First-principles data

| Formula | Symmetry | Method | Volume [Å^3/atom] |
|---|---|---|---|
| BiAlCdTe | R3m | r²SCAN | 33.6 |
| Ce3SbAs2 | Immm | r2SCAN+rVV10 | 29.7 |